First-principles data

| Formula | Space group | Method | Result |
|---|---|---|---|
| C5H6LiN3O3 | P21/c | r2SCAN+rVV10 | electron occupation of the 2p subshell per carbon atom 2.3; barycentre of the filled part of the C 2p band referenced to the valence band edge E_v -5.53 eV; electron occupation of the 2p subshell per oxygen atom 4.9; barycentre of the filled part of the O 2p band referenced to the valence band edge E_v -3.57 eV; electron occupation of the 2p subshell per nitrogen atom 3.7; barycentre of the filled part of the N 2p band referenced to the valence band edge E_v -4.36 eV |
| LiGd2AsS2 | Immm | DFT-r2SCAN | m_h* (∥ a) 0.25 m_e; c-axis hole effective mass 0.98 m_e; m*_h,b 2.3 m_e |
| AgSn2SbTe4 | P2/m | DFT-HSE06 | calculated band gap E_g 0.00 eV |
| Ba2Ag2HfSe5 | C2/m | r2SCAN+rVV10 | B/G ratio 2.30; longitudinal elastic wave velocity (v_l) 3.70 km/s; transverse sound velocity 1.94 km/s; mean sound velocity v_m 2.17 km/s; Debye temperature 217 K; minimum lattice thermal conductivity κ_min 0.48 W/mK |
| Ca2NiCoSi4O12 | C2 | r2SCAN+U shifted to the HSE06 gap | static index of refraction (electronic only) 1.72; ε_∞ 2.97; optical constant n at 589 nm 1.74; birefringence Δn at long wavelengths 0.034; birefringence value (Δn) at λ = 589 nm 0.035; Abbe coefficient 63 |
| Sc5IrGa2 | I4/mcm | DFT-r2SCAN | lightness in the CIE L*a*b* color space 75; CIELAB a* 2; color parameter b* 6; C* 6 |
| C4H3NO3 | P21/c | r2SCAN+rVV10 | electron occupation of the 2p subshell per carbon atom 2.3; barycentre of the filled part of the C 2p band referenced to the valence band edge E_v -5.79 eV; electron occupation of the 1s subshell per hydrogen atom 0.6; barycentre of the filled part of the H 1s band referenced to the valence band edge E_v -6.63 eV; electron occupation of the 2p subshell per oxygen atom 4.6; barycentre of the filled part of the O 2p band referenced to the valence band edge E_v -3.92 eV |
| Co2MnPaO6 | P1 | r2SCAN+U | m*_h (12° off [01−1]) 1.2 m_e; m*_h (11° off [1−1−1]) 2.3 m_e; hole effective mass at 15 degrees from the crystallographic a direction 3.7 m_e |
| Y3ScIr4 | P4/mmm | DFT-r2SCAN | volume-normalised absorption cross-section of a small spherical particle in water over 400–700 nm 24 μm²/μm³; volume-normalised absorption cross-section of a small spherical particle in water over 700–1350 nm 4.2 μm²/μm³ |
| ZrCo4Pt | F-43m | DFT-r2SCAN | magnetic moment 1.12 μ_B/atom |
| PbPdO2 | Imma | DFT-r2SCAN | absorptive part of the interband relative permittivity at 0.5 eV 0.00; absorptive part of the interband relative permittivity at 0.75 eV 0.26; absorptive part of the interband relative permittivity at 1 eV 0.81; absorptive part of the interband relative permittivity at 1.25 eV 1.1; absorptive part of the interband relative permittivity at 1.5 eV 1.3; absorptive part of the interband relative permittivity at 2 eV 3.9 |
| Y5Ir2Bi | I4/mcm | DFT-r2SCAN | elastic tensor component C11 101 GPa; elastic tensor component C12 55.5 GPa; elastic tensor component C13 53.2 GPa; elastic tensor component C33 57.2 GPa; elastic tensor component C44 29.2 GPa; elastic tensor component C66 26.5 GPa |
| NpO(PO4) | Pnma | r2SCAN+U | V/N 14.8 Å³ per atom |
| LaCo2Ni3 | Pmma | DFT-r2SCAN | mean net atomic charge of La from Bader analysis 1.41 e; mean net atomic charge of Co from Bader analysis -0.13 e; mean net atomic charge of Ni from Bader analysis -0.38 e |
| La2MgAg3Al4 | P-4m2 | DFT-r2SCAN | absorptive part of the interband relative permittivity at 0.5 eV 60; absorptive part of the interband relative permittivity at 0.75 eV 36; absorptive part of the interband relative permittivity at 1 eV 25; absorptive part of the interband relative permittivity at 1.25 eV 19; absorptive part of the interband relative permittivity at 1.5 eV 14; absorptive part of the interband relative permittivity at 2 eV 17 |
| MgHfPd4Zn2 | P4/mmm | DFT-r2SCAN | absorptive part of the interband relative permittivity at 3 eV 11; absorptive part of the interband relative permittivity at 5 eV 6.4 |